First-principles data

Crystal & Symmetry & Case & measured & Functional & Remark & E_f [eV atom⁻¹] \\
\hline
CoPdSi4 & P4/mmm, No. 123 & - & - & LAK & - & -0.09 \\
LiF5 & I41/amd & - & - & LDA & doubtful: it includes the strain energy of another functional's geometry & -0.95 \\
Mn2Ir2Co2GaSi & P-4m2, No. 115 & - & - & MACE-MPA-0 (machine-learned potential) & - & -0.38 \\
NbNi3 & R-3m, No. 166 & - & NbNi3 (δ): formation enthalpy -130 kJ/mol & OFR2 & doubtful: it includes the strain energy of another functional's geometry & -0.27 \\
Ag2B2SSe3 & P1, No. 1 & P1 order with 42% unlike pairs & - & PBEsol & - & -0.12 \\
Au4AgGa & Cmmm, No. 65 & - & - & optB86b-vdW & doubtful: it includes the strain energy of another functional's geometry & -0.07 \\
NaTbO2 & Imma, No. 74 & - & - & r²SCAN & doubtful: it includes the strain energy of another functional's geometry & -3.00 \\
AuSn2Bi & P4/mmm, No. 123 & - & - & PBEsol & - & -0.05 \\
ZrSnS4 & P-4m2, No. 115 & - & - & PET-OMat-S (machine-learned potential) & - & -0.94 \\
Mn3Fe3PtNi & P4mm, No. 99 & - & - & PBEsol & - & -0.03 \\
Co8Pd3 & C2/m, No. 12 & - & - & r²SCAN & doubtful: it includes the strain energy of another functional's geometry & 0.05 \\
MnSiAl2 & I4/mmm, No. 139 & - & - & LDA & doubtful & -0.10 \\
UPd2Sn3 & P6/mmm & - & - & HSE06 & not the ground state; doubtful: it includes the strain energy of another functional's geometry & -0.43 \\
CdNiOS & P4/nmm, No. 129 & - & - & BLYP & - & -0.53 \\
Ca2NbBiO6 & R3, No. 146 & - & - & LDA & doubtful: it includes the strain energy of another functional's geometry & -2.84 \\
Cs2TlScCl6 & P4/mmm, No. 123 & - & - & PBEsol & - & -1.77 \\